Within DFT-r2SCAN, TaCr2 (#227) is found to have a total magnetic moment per atom of 0.00 μB/atom.
hexagonal gallium(III) sulfide was studied in DFT-r2SCAN, where its shallow-donor binding energy in the hydrogenic effective-mass approximation equals 52.9 meV, its donor Bohr radius equals 14.9 angstrom and its effective static dielectric constant seen by a point charge equals 9.2.